First-principles data

Cu2O6SiSn [Pmm2] (at the lattice parameters of Cu2SnGeO6) was studied in r2SCAN+D3(BJ), where its average nearest-neighbour interatomic distance equals 1.832 Å and its mean distance d_avg of the 4 nearest atoms from the Si site equals 1.664 Å.
Within LAK, Au2RhY [P4/mmm] is found to have a volume of 19.4 Å³/atom.
Within r²SCAN, Ag3LaPt2 [P6/mmm] is found to have an ab-plane electron-phonon resistivity at 300 K of 24.63 micro-ohm cm, a c-axis electron-phonon resistivity at 300 K of 5.422 micro-ohm cm, an e-ph coupling constant of 0.210 and a conduction-electron mean free path at 300 K of 17.97 nm.
ScNi4Al [Cmmm] was studied in HSE, where its volume equals 13.0 Å³/atom.
Within GGA-PBEsol, O6PtSeSr [P312] is found to have a low-frequency dielectric constant of 9.9.
LaPt4Zn [F-43m] was studied in PET-OMAD-S (machine-learned potential), where its elastic modulus C11 equals 212.4 GPa, its elastic modulus C12 equals 130.4 GPa and its elastic modulus C44 equals -144.6 GPa.
CdFe2Ti8Zn [I4/mmm] was studied in AM05, where its mean density of states in a window of roughly ±0.4 eV centred on EF equals 0.821 states/eV per atom.
Within HSE, AlGaNP [P3m1] (-1.5% axial strain in the [11-20] direction) is found to have a strain energy per atom of 1.652 meV atom⁻¹ and an axial stress under uniaxial loading (tensile positive) of -2.340 GPa.
Cd5MgS4TeSe [Pm] was studied in r²SCAN, where its electron band mass equals 0.15 m_e.
Within SevenNet-l3i5 (machine-learned potential), Au4LiNi [P4/mmm] is found to have a Hill-averaged shear modulus GH of 16.10 GPa, a modulus of elasticity (Hill average) of 45.94 GPa, an elastic modulus C11 of 147.2 GPa, an elastic modulus C12 of 99.31 GPa, an elastic modulus C13 of 98.09 GPa and an elastic modulus C33 of 100.4 GPa.
Within PET-OMat-S (machine-learned potential), AgCu4Y [F-43m] (at the lattice parameters of YPd4Ag) (remark: without LO-TO splitting) is found to have a highest-frequency Γ mode without LO–TO splitting of 176 cm^-1.
COScY [P63mc] (at the lattice parameters of YAlCO) was studied in HSE, where its theoretical Eg (direct) equals 2.519 eV.
Within r²SCAN, Mg4O3S [I-42m] (P = 12 GPa) (remark: without LO-TO splitting) is found to have a highest-frequency Γ mode without LO–TO splitting of 613 cm^-1.
Within GGA-PBEsol, AsBe2K2P [P-6m2] is found to have a B0 of 45 GPa.
Within TM, Rh2Co3Ni [C2/m] is found to have a mean density of states in a window of roughly ±0.2 eV centred on EF of 1.131 states/eV per atom, a spin polarisation of the electronic states near the Fermi level of -39.73 % and a largest atomic spin magnetic moment of 1.920 μB.
InNY3 [Pm-3m] was studied in r²SCAN, where its ΔHf equals -1.20 eV atom⁻¹.